DFT results

With transition-state theory on r²SCAN+rVV10, we obtain for the reaction HfI4 → HfI3* + I* at a full inhibitor layer of butanal (bound by butanal → C4H7O* + ½ H2; 3.8 per nm²), less one molecule per cell, on bare Ru(0001) slab (A = 1.57 nm², P = 10 Pa) (remark: not checked against measurements; from a constrained structure, not a true saddle; the inhibitors move aside, over an unknown barrier; with estimated vibrations) a log10 kr (reverse reaction, kr in s⁻¹) at 250 °C of 9.9 and a decadic logarithm of the reaction probability per incident molecule at 250 °C of 0.0. Calculations on an O atom (bonded to 2 In and 2 Ga; 2.71 Å from the defect) at an O vacancy (charge +2; the missing O was bonded to 1 In and 2 Ga; nearest metals In at 2.2 Å, Ga at 2.2 Å, Ga at 2.3 Å, In at 3.4 Å and Zn at 3.4 Å) in amorphous In-Ga-Zn-O (In:Ga:Zn = 2:3:1) with r2SCAN (remark: not checked against measurements; a learned potential made the glass; without the cell's charged background, about 0.2 eV higher per unit of positive charge; with the core hole its sign may differ) yield an O 1s binding energy shift in the initial-state approximation, relative to the O mean in the pristine film of 0.20 eV and a defect-induced initial-state shift in the O 1s binding energy of the same atom of 0.18 eV. With PBEsol ΔSCF on r²SCAN+rVV10 geometries, we obtain for a surface Mg atom (bonded to 5 O, and to O of the adsorbate; 1.1 Å below the adsorbate-free surface's top heavy atom; one of 3 alike) beside the adsorbed product of the step OH* + CF3COOH → O2CCF3* + H2O on hydroxylated MgO(111), with 13.1 bridging OH per nm² (coverage 1.09 per nm²) (remark: its lab check passed, but had no case like this; the product may have lower forms) a Mg 2p3/2 relative binding energy (substrate line set to zero) of 0.40 eV. With HSE06 (partly with r²SCAN force constants) + T-matrix and Boltzmann transport, we obtain for the point defect Be_{C} in 4H-SiC in P6_3mc (polytype 4H, cubic (k) C site, charge state -2, N_def = 1E20 cm^-3, carrier scattering of phonons omitted) (remark: the same calculation in r2SCAN missed its lab check on dopants that give free carriers; the defect's scattering is probably a little low; the change in the bonds probably reaches beyond the atoms calculated) an average inverse relaxation time for phonon-defect scattering at 2 THz of 0.15 ns⁻¹, an average inverse relaxation time for phonon-defect scattering at 3 THz of 0.76 ns⁻¹, an average inverse relaxation time for phonon-defect scattering at 4 THz of 2.6 ns⁻¹, an average inverse relaxation time for phonon-defect scattering at 6 THz of 20 ns⁻¹, an average inverse relaxation time for phonon-defect scattering at 8 THz of 130 ns⁻¹ and an average inverse relaxation time for phonon-defect scattering at 12 THz of 110 ns⁻¹.